With r2SCAN+rVV10, we obtain for amorphous Si37B35H28 at 2.081 g/cm³ (remark: a learned potential made the glass) a harmonic heat capacity at 100 K of 0.283 J/(g K), a harmonic heat capacity at 150 K of 0.467 J/(g K), a harmonic heat capacity at 200 K of 0.641 J/(g K), a harmonic heat capacity at 250 K of 0.795 J/(g K), a harmonic heat capacity at 300 K of 0.927 J/(g K) and a harmonic heat capacity at 400 K of 1.12 J/(g K).
With r2SCAN meta-GGA, we obtain for Co6Fe74Si7Zr13 metallic glass (remark: a learned potential made the glass; some cells are partly ordered) a harmonic heat capacity at 500 K of 0.412 J/(g K) and a harmonic heat capacity at 600 K of 0.416 J/(g K).
With r2SCAN+rVV10, we obtain for a-Ti0.55Bi0.45O1.775 (remark: a learned potential made the glass) a harmonic heat capacity at 500 K of 0.420 J/(g K) and a harmonic heat capacity at 600 K of 0.433 J/(g K).
With r2SCAN+rVV10, we obtain for a-Ge29Se53Si18 (remark: a learned potential made the glass) a harmonic heat capacity at 100 K of 0.228 J/(g K), a harmonic heat capacity at 150 K of 0.279 J/(g K), a harmonic heat capacity at 200 K of 0.309 J/(g K), a harmonic heat capacity at 250 K of 0.326 J/(g K), a harmonic heat capacity at 300 K of 0.337 J/(g K) and a harmonic heat capacity at 400 K of 0.349 J/(g K).
Calculations on a-Al0.91Mg0.09O1.455 with r2SCAN+rVV10 (remark: a learned potential made the glass) yield a harmonic heat capacity at 100 K of 0.221 J/(g K), a harmonic heat capacity at 150 K of 0.398 J/(g K), a harmonic heat capacity at 200 K of 0.557 J/(g K), a harmonic heat capacity at 250 K of 0.688 J/(g K), a harmonic heat capacity at 300 K of 0.792 J/(g K) and a harmonic heat capacity at 400 K of 0.935 J/(g K).
Calculations on a-Ga17Sb15Se6Te62 with r2SCAN+rVV10 (remark: a learned potential made the glass) yield a harmonic heat capacity at 100 K of 0.176 J/(g K), a harmonic heat capacity at 150 K of 0.197 J/(g K), a harmonic heat capacity at 200 K of 0.206 J/(g K), a harmonic heat capacity at 250 K of 0.210 J/(g K), a harmonic heat capacity at 300 K of 0.213 J/(g K) and a harmonic heat capacity at 400 K of 0.215 J/(g K).
With r2SCAN+rVV10, we obtain for amorphous Ta56Pb29Ti8Ge7 oxide (remark: a learned potential made the glass) a harmonic heat capacity at 100 K of 0.137 J/(g K), a harmonic heat capacity at 150 K of 0.189 J/(g K), a harmonic heat capacity at 200 K of 0.229 J/(g K), a harmonic heat capacity at 250 K of 0.260 J/(g K), a harmonic heat capacity at 300 K of 0.282 J/(g K) and a harmonic heat capacity at 400 K of 0.312 J/(g K).
Calculations on a-Si0.7Al0.3O1.85 with r2SCAN+rVV10 (remark: a learned potential made the glass) yield a harmonic heat capacity at 100 K of 0.263 J/(g K), a harmonic heat capacity at 150 K of 0.419 J/(g K), a harmonic heat capacity at 200 K of 0.550 J/(g K), a harmonic heat capacity at 250 K of 0.659 J/(g K), a harmonic heat capacity at 300 K of 0.751 J/(g K) and a harmonic heat capacity at 400 K of 0.889 J/(g K).
Calculations on a-Al0.74Si0.26OxNy (N/(N+O) = 0.11) with r2SCAN+rVV10 (remark: a learned potential made the glass) yield a harmonic heat capacity at 100 K of 0.223 J/(g K), a harmonic heat capacity at 150 K of 0.391 J/(g K), a harmonic heat capacity at 200 K of 0.540 J/(g K), a harmonic heat capacity at 250 K of 0.664 J/(g K), a harmonic heat capacity at 300 K of 0.765 J/(g K) and a harmonic heat capacity at 400 K of 0.910 J/(g K).
Calculations on a-(TeO2)0.7(WO3)0.19(Na2O)0.07(Nb2O5)0.04 with r2SCAN+rVV10 (remark: a learned potential made the glass) yield a harmonic heat capacity at 100 K of 0.183 J/(g K), a harmonic heat capacity at 150 K of 0.255 J/(g K), a harmonic heat capacity at 200 K of 0.308 J/(g K), a harmonic heat capacity at 250 K of 0.348 J/(g K), a harmonic heat capacity at 300 K of 0.377 J/(g K) and a harmonic heat capacity at 400 K of 0.415 J/(g K).
Calculations on a-Ta0.59Sr0.18Zr0.18Si0.05O2.115 with r2SCAN+rVV10 (remark: a learned potential made the glass) yield a harmonic heat capacity at 100 K of 0.148 J/(g K), a harmonic heat capacity at 150 K of 0.214 J/(g K), a harmonic heat capacity at 200 K of 0.266 J/(g K), a harmonic heat capacity at 250 K of 0.304 J/(g K), a harmonic heat capacity at 300 K of 0.333 J/(g K) and a harmonic heat capacity at 400 K of 0.372 J/(g K).
Calculations on a-As20Sb34Se46 with r2SCAN+rVV10 (remark: a learned potential made the glass) yield a harmonic heat capacity at 100 K of 0.202 J/(g K), a harmonic heat capacity at 150 K of 0.234 J/(g K), a harmonic heat capacity at 200 K of 0.248 J/(g K), a harmonic heat capacity at 250 K of 0.255 J/(g K), a harmonic heat capacity at 300 K of 0.259 J/(g K) and a harmonic heat capacity at 400 K of 0.263 J/(g K).
With r2SCAN+rVV10, we obtain for a-Hf0.67Mg0.33OxNy (N/(N+O) = 0.13) (remark: a learned potential made the glass) a harmonic heat capacity at 100 K of 0.127 J/(g K), a harmonic heat capacity at 150 K of 0.194 J/(g K), a harmonic heat capacity at 200 K of 0.248 J/(g K), a harmonic heat capacity at 250 K of 0.288 J/(g K), a harmonic heat capacity at 300 K of 0.318 J/(g K) and a harmonic heat capacity at 400 K of 0.355 J/(g K).
Calculations on amorphous Ge36Sn5Te59 with r2SCAN+rVV10 (remark: a learned potential made the glass) yield a harmonic heat capacity at 500 K of 0.230 J/(g K) and a harmonic heat capacity at 600 K of 0.231 J/(g K).
Calculations on amorphous Y83Si17 oxynitride with 43% N with r2SCAN+rVV10 (remark: a learned potential made the glass) yield a harmonic heat capacity at 500 K of 0.523 J/(g K) and a harmonic heat capacity at 600 K of 0.540 J/(g K).
Calculations on a-Al0.34Ge0.31Si0.3Sr0.05O1.78 with r2SCAN+rVV10 (remark: a learned potential made the glass) yield a harmonic heat capacity at 500 K of 0.784 J/(g K) and a harmonic heat capacity at 600 K of 0.826 J/(g K).
Calculations on Co13Fe67Ta20 metallic glass with r2SCAN meta-GGA (remark: a learned potential made the glass; some cells are partly ordered) yield a harmonic heat capacity at 100 K of 0.179 J/(g K), a harmonic heat capacity at 150 K of 0.235 J/(g K), a harmonic heat capacity at 200 K of 0.263 J/(g K), a harmonic heat capacity at 250 K of 0.278 J/(g K), a harmonic heat capacity at 300 K of 0.287 J/(g K) and a harmonic heat capacity at 400 K of 0.296 J/(g K).
Calculations on a-La0.53Ti0.33Si0.14O1.735 with r2SCAN+rVV10 (remark: a learned potential made the glass) yield a harmonic heat capacity at 500 K of 0.501 J/(g K) and a harmonic heat capacity at 600 K of 0.517 J/(g K).
Calculations on a-Zr0.72Zn0.28O1.72 with r2SCAN+rVV10 (remark: a learned potential made the glass) yield a harmonic heat capacity at 500 K of 0.548 J/(g K) and a harmonic heat capacity at 600 K of 0.565 J/(g K).
Calculations on a-Ge37Sb5Se58 with r2SCAN+rVV10 (remark: a learned potential made the glass) yield a harmonic heat capacity at 100 K of 0.220 J/(g K), a harmonic heat capacity at 150 K of 0.263 J/(g K), a harmonic heat capacity at 200 K of 0.283 J/(g K), a harmonic heat capacity at 250 K of 0.294 J/(g K), a harmonic heat capacity at 300 K of 0.301 J/(g K) and a harmonic heat capacity at 400 K of 0.308 J/(g K).
Calculations on amorphous C46H32Si12B10 at 2.359 g/cm³ with r2SCAN+rVV10 (remark: a learned potential made the glass) yield a harmonic heat capacity at 500 K of 1.43 J/(g K) and a harmonic heat capacity at 600 K of 1.60 J/(g K).
With r2SCAN+rVV10, we obtain for a-Si0.89Al0.11O1.945 (remark: a learned potential made the glass) a harmonic heat capacity at 100 K of 0.258 J/(g K), a harmonic heat capacity at 150 K of 0.410 J/(g K), a harmonic heat capacity at 200 K of 0.538 J/(g K), a harmonic heat capacity at 250 K of 0.646 J/(g K), a harmonic heat capacity at 300 K of 0.737 J/(g K) and a harmonic heat capacity at 400 K of 0.877 J/(g K).
With r2SCAN+rVV10, we obtain for amorphous Al76Zr24 oxide (remark: a learned potential made the glass) a harmonic heat capacity at 500 K of 0.812 J/(g K) and a harmonic heat capacity at 600 K of 0.851 J/(g K).
With r2SCAN+rVV10, we obtain for a-Si0.43Y0.26Al0.24B0.07O1.715 (remark: a learned potential made the glass) a harmonic heat capacity at 500 K of 0.794 J/(g K) and a harmonic heat capacity at 600 K of 0.838 J/(g K).
Calculations on a-As31Se58Te11 with r2SCAN+rVV10 (remark: a learned potential made the glass) yield a harmonic heat capacity at 500 K of 0.295 J/(g K) and a harmonic heat capacity at 600 K of 0.297 J/(g K).
Calculations on a-Ga17S33Te50 with r2SCAN+rVV10 (remark: a learned potential made the glass; the alloy has partly unmixed) yield a harmonic heat capacity at 100 K of 0.197 J/(g K), a harmonic heat capacity at 150 K of 0.233 J/(g K), a harmonic heat capacity at 200 K of 0.253 J/(g K), a harmonic heat capacity at 250 K of 0.264 J/(g K), a harmonic heat capacity at 300 K of 0.271 J/(g K) and a harmonic heat capacity at 400 K of 0.279 J/(g K).
With r2SCAN meta-GGA, we obtain for B15Co70Fe10Zr5 metallic glass (remark: a learned potential made the glass) a harmonic heat capacity at 500 K of 0.448 J/(g K) and a harmonic heat capacity at 600 K of 0.455 J/(g K).
Calculations on B13Fe77Mo10 metallic glass with r2SCAN meta-GGA (remark: a learned potential made the glass) yield a harmonic heat capacity at 500 K of 0.437 J/(g K) and a harmonic heat capacity at 600 K of 0.443 J/(g K).
With r2SCAN+rVV10, we obtain for a-Si0.71P0.15Zr0.14O2.075 (remark: a learned potential made the glass) a harmonic heat capacity at 100 K of 0.247 J/(g K), a harmonic heat capacity at 150 K of 0.382 J/(g K), a harmonic heat capacity at 200 K of 0.494 J/(g K), a harmonic heat capacity at 250 K of 0.586 J/(g K), a harmonic heat capacity at 300 K of 0.664 J/(g K) and a harmonic heat capacity at 400 K of 0.782 J/(g K).
Calculations on a-Se67Si33 with r2SCAN+rVV10 (remark: a learned potential made the glass) yield a harmonic heat capacity at 100 K of 0.224 J/(g K), a harmonic heat capacity at 150 K of 0.279 J/(g K), a harmonic heat capacity at 200 K of 0.316 J/(g K), a harmonic heat capacity at 250 K of 0.340 J/(g K), a harmonic heat capacity at 300 K of 0.356 J/(g K) and a harmonic heat capacity at 400 K of 0.374 J/(g K).
Calculations on a-As43S57 with r2SCAN+rVV10 (remark: a learned potential made the glass) yield a harmonic heat capacity at 500 K of 0.476 J/(g K) and a harmonic heat capacity at 600 K of 0.481 J/(g K).
With r2SCAN meta-GGA, we obtain for B26Ta24W50 metallic glass (remark: a learned potential made the glass) a harmonic heat capacity at 100 K of 0.0991 J/(g K), a harmonic heat capacity at 150 K of 0.123 J/(g K), a harmonic heat capacity at 200 K of 0.138 J/(g K), a harmonic heat capacity at 250 K of 0.149 J/(g K), a harmonic heat capacity at 300 K of 0.156 J/(g K) and a harmonic heat capacity at 400 K of 0.165 J/(g K).